Rb2ZnMnF6 (Fm-3m) by r²SCAN+U => energy offset ΔE to the next same-spin valence band 0.31 eV
RbBiCu2F8 (I422) by r²SCAN => energy offset ΔE to the next same-spin valence band 0.00 eV
BMnNaO₃ (C2/c) by r²SCAN+U => energy offset ΔE to the next same-spin valence band 0.00 eV
Ag₂Cl₈CrCs (P1̄) by r²SCAN+U+rVV10 => energy offset ΔE to the next same-spin valence band 0.14 eV